Computed values

Within PW6B95-D3(BJ)//ωB97X-D3(BJ), the gas-phase reaction WF6 + SiH3OSiOSiH3 → W(SiF(OSiH3)2)F5 (second reactant: a molecular model of a twofold Si, which is a silylene; surface modeled: silica) (remark: not checked against measurements) is found to have a reaction enthalpy at 298 K of -141.2 kJ/mol.
Within r2SCAN, an O atom (bonded to 2 In and 1 Ga; to 3 In and 1 Ga without the defect; 1.79 Å from the defect) at an O vacancy (charge +2; the missing O was bonded to 1 In, 1 Ga and 2 Zn; nearest metals Zn at 2.1 Å, Zn at 2.2 Å, Ga at 2.2 Å, In at 2.3 Å and Ga at 2.9 Å) in amorphous InGaZnO4 (cooled at 3 K/ps) (remark: such values missed their lab check; a learned potential made the glass) is found to have a quadrupole coupling C_Q of ¹⁷O of 4.92 MHz and a field-gradient asymmetry η of 0.43.
Fe on Al's site in α-Al2O3 [R-3c] (net spin 2 μB at charge +1 and 3 μB at charge 0, in a metastable form at charge 0) was studied in DD-r2SCAN (remark: a lower electronic state was found; such values missed their lab check), where its emission width at 0 K (electron capture at charge +1) equals 0.85 eV and its emission width at 0 K (hole capture at charge 0) equals 0.71 eV.
Within r2SCAN + transition-state theory with a kT/h prefactor, V_O defect in the interface region of a-Al2O3 on a-InGaZnO4 (6.4 Å into the amorphous InGaZnO4 from interface 1, total charge 0, reaction: the O vacancy + H2 → 2 H on its cations) (remark: one path at one site in one model; an end point may not be fully relaxed; more than one step, with one saddle converged; the path dips below its end; not checked against measurements) is found to have a log10 of the zero-point-corrected reverse rate per second (at 125 °C) of 2.4 and a log10 of the zero-point-corrected reverse rate per second (at 400 °C) of 6.9.
Within ωB97M-V//ωB97X-D3(BJ), the gas-phase dissociation Ir(OMe)⁻ → Ir⁻ + OCH3 (remark: not checked against measurements; a ground state's spin is unsure) is found to have a dissociation energy at 0 K of 2.68 eV.
the gas-phase reaction MgCl(hmds) → MgCl + hmds (hmds: bis(trimethylsilyl)amido) was studied in a collision-limit estimate on CCSD(T)//PBE0-D3(BJ) (remark: not checked against measurements), where its log10 of an upper bound on the high-pressure rate constant in s⁻¹ (200 °C) equals -26.3, its log10 of an upper bound on the high-pressure rate constant in s⁻¹ (300 °C) equals -18.4 and its log10 of an upper bound on the high-pressure rate constant in s⁻¹ (400 °C) equals -12.9.
Within transition-state theory on HSE06-D3(BJ)//r2SCAN+rVV10, the reaction O-H* + SiH2I2 → O-SiHI2* + H2 on amorphous SiO2 with 4.1 OH per nm² (1.45 nm² cell, gas at 10 Pa) (remark: r2SCAN+rVV10 missed its lab check on sticking probabilities; one patch of a glass that a learned potential made; the slab has a lower form; with estimated vibrations) is found to have a log10 of the rate constant of the reaction from the adsorbed state in s⁻¹ (250 °C) of -1.6.
Within LAK ΔSCF on r2SCAN geometries, an In atom (neighbours O at 2.02, 2.08 and 2.11 Å; H at 1.82 Å; nearest metal Ga at 2.96 Å; 1.82 Å from the defect) at an O vacancy holding one H (charge +1; as H on metal; the missing O was bonded to 2 In, 1 Ga and 1 Zn; nearest metals In at 2.1 Å, In at 2.2 Å, Ga at 2.2 Å, Zn at 2.6 Å and Zn at 3.6 Å) in amorphous multicomponent oxide with In, Ga and Zn cations in a mole ratio of 1:3:2 (remark: not checked against measurements; a learned potential made the glass; without the cell's charged background, about 0.2 eV higher per unit of positive charge) is found to have a core-level In 3d binding-energy shift (relative to its element's mean in the defect-free film) of 0.50 eV.
Within LAK on r2SCAN geometries, an O atom (bonded to 2 In and 1 Ga; 2.26 Å from the defect) at interstitial H (charge -1; as a hydroxyl; nearest metals Ga at 2.4 Å, In at 2.6 Å, Ga at 2.9 Å, Ga at 3.0 Å and Ga at 3.1 Å) in In-Ga-O in the amorphous phase (In:Ga at. ratio 1:1) (remark: such values missed their lab check; a learned potential made the glass; metals trap two of the electrons, and in HSE06 such forms are almost never as stable as charge +1; includes a lasting rearrangement of the glass) is found to have a quadrupole coupling C_Q of ¹⁷O of 4.23 MHz.
the reaction 1/2 [RuF5]2(g) + 5/4 CH3OH(g) → Ru(s) + 5/4 CO(g) + 5 HF(g) was studied in rev-vdW-DF2 (remark: this method missed its lab check, putting depositions too far uphill), where its electronic reaction energy equals -1.50 eV, its reaction free energy with each gas at 1 bar (200 °C) equals -4.76 eV, its reaction free energy with each gas at 1 bar (300 °C) equals -5.38 eV and its reaction free energy with each gas at 1 bar (400 °C) equals -6.01 eV.
the reaction InCl2(OCH2CF3)(g) + e⁻ → InCl2(g) + OCH2CF3⁻(g) was studied in B2GP-PLYP-D3(BJ)//ωB97X-D3(BJ) (remark: not checked against measurements), where its thermochemical threshold energy at 0 K equals 0.66 eV.
Within transition-state theory on RPBE with r2SCAN+rVV10's prefactor, a single Mo adatom on Ir-substituted W(110) (Ir in 1/4 of the top layer) (remark: not checked against measurements; the added element's arrangement is assumed) is found to have a rate per path of hopping in the easiest direction (25 °C) of 5.8e-08 s⁻¹, a rate per path of hopping in the easiest direction (100 °C) of 0.00054 s⁻¹, a rate per path of hopping in the easiest direction (250 °C) of 18 s⁻¹ and a rate per path of hopping in the easiest direction (400 °C) of 5900 s⁻¹.
A Co_Si center in 4H-silicon carbide [No. 186] (4H polytype, charge -1, spin 2, on the hexagonal site of Si, about Cs symmetry, nucleus: C with 4 Si at 1.88 to 1.89 Å, 4.75 Å from the atom with the most spin, mean of 3 alike) was studied in HSE06 (remark: the ground state is unsure), where its isotropic ¹³C hyperfine coupling a equals 2.89 MHz, its axial ¹³C hyperfine coupling b (A∥ = a + 2b) equals 0.58 MHz, its net spin on the atom (in its Voronoi cell) equals 0.018 electrons, its net s spin on the atom (in its PAW sphere) equals 0.002 electrons and its net p spin on the atom (in its PAW sphere) equals 0.009 electrons.
Substitutional N (N_Si) in the off-centre configuration in hafnium disilicide (HfSi2) [No. 63] (4c silicon site, first neighbor another silicon atom 2.58 Å away) was studied in RPBE (remark: not checked against measurements), where its formation energy relative to that of N's most stable site (extreme Hf-rich limit, where a native defect costs no energy) equals 0.86 eV, its formation energy relative to that of N's most stable site (extreme Si-rich limit, where a native defect costs no energy) equals 1.93 eV and its formation energy relative to that of N's most stable site (chemical potentials midway between their two extremes) equals 0.90 eV.
Within HSE06 (partly with r2SCAN force constants) + T-matrix and Boltzmann transport, an As_Al center in cubic aluminum phosphide (charge state +2, free-carrier scattering neglected, defect concentration 1 × 10²⁰ cm⁻³) (remark: the same calculation in r2SCAN missed its lab check on dopants that give free carriers) is found to have a mean phonon-defect scattering rate from the mass change alone (1 THz) of 0.12 ns⁻¹, a mean phonon-defect scattering rate from the mass change alone (1.5 THz) of 0.79 ns⁻¹, a mean phonon-defect scattering rate from the mass change alone (2 THz) of 3.8 ns⁻¹, a mean phonon-defect scattering rate from the mass change alone (3 THz) of 84 ns⁻¹, a mean phonon-defect scattering rate from the mass change alone (4 THz) of 69 ns⁻¹ and a mean phonon-defect scattering rate from the mass change alone (6 THz) of 39 ns⁻¹.
Within r2SCAN with semicore states, an O atom (bonded to 1 In, 2 Ga and 1 Zn at 1.89 to 2.21 Å) in amorphous multicomponent oxide with In, Ga and Zn cations in a mole ratio of 2:2:1 (quenched, defect-free, sample ID 5) (remark: such values missed their lab check; a learned potential made the glass; the sign means little, as η is near 1) is found to have a quadrupole coupling C_Q of ¹⁷O of -1.36 MHz.